Calculated properties

1. pristine (1̄11) facet of m-HfO₂, surface Hf atom (bonded to 6 O, and to N of the adsorbate; 1.2 Å below the adsorbate-free surface's top heavy atom) beside reacted SiMe3(NHSiMe3) (split into C3H9Si (on O) and C3H10NSi (on Hf)), coverage = 0.76/nm2: r2SCAN ΔSCF on r2SCAN+rVV10 geometries (remark: its lab check passed, but had no case like this; its calibration, in a metal, may not carry over; other products may be lower; less sure for a transition metal in a compound) core-level Hf 4f7/2 binding energy (from the vacuum level of the adsorbate-free surface, calibrated to one measured line) 21.25 eV
2. a-SiO₂ (4.1 Si-CH₃/nm²), Hf atom (bonded to 4 O, and to O of the surface) of intact adsorbed Hf(OMe)4, coverage = 0.69/nm2: PBEsol ΔSCF on r2SCAN+rVV10 geometries (remark: its lab check passed, but had no case like this; one small patch, and a learned potential made the glass; its calibration, in a metal, may not carry over; less sure for a transition metal in a compound) core-level Hf 4f7/2 binding energy (from the vacuum level of the adsorbate-free surface, calibrated to one measured line) 21.07 eV
3. (2×2)-O_hcp/Ru(0001) at θ_O = 0.25, Hf atom (bonded to 4 N, and to O of the surface) of intact adsorbed Hf(NMe2)4, coverage = 0.99/nm2: r2SCAN ΔSCF on r2SCAN+rVV10 geometries (remark: its lab check passed, but had no case like this; its calibration, in a metal, may not carry over; less sure for a transition metal in a compound) core-level Hf 4f7/2 binding energy (from the Fermi level, calibrated to one measured line) 15.30 eV
4. β-Si₃N₄(101̄0) surface with 4.5 NH₂ and 4.5 NH groups per nm², Hf atom (in Cl3Hf; bonded to 3 Cl, and to 2 N of the surface) of the adsorbed product of the step N-H* + HfCl4 → N-HfCl3* + HCl, coverage = 0.76/nm2: r2SCAN ΔSCF on r2SCAN+rVV10 geometries (remark: its lab check passed, but had no case like this; its calibration, in a metal, may not carry over; the product may have lower forms; less sure, as electrons probably drifted into a level that the hole pulls down; less sure for a transition metal in a compound) core-level Hf 4f7/2 binding energy (from the vacuum level of the adsorbate-free surface, calibrated to one measured line) 21.16 eV
5. H/Si(110) (1 ML, one H on each top Si), Hf atom (in Cl3Hf; bonded to 3 Cl, and to Si of the surface) of the adsorbed product of the step Si-H* + HfCl4 → Si-HfCl3* + HCl, coverage = 0.80/nm2: PBEsol ΔSCF on r2SCAN+rVV10 geometries (remark: its lab check passed, but had no case like this; its calibration, in a metal, may not carry over; the product may have lower forms; less sure, as electrons probably drifted into a level that the hole pulls down; less sure for a transition metal in a compound) core-level Hf 4f7/2 binding energy (from the vacuum level of the adsorbate-free surface, calibrated to one measured line) 21.38 eV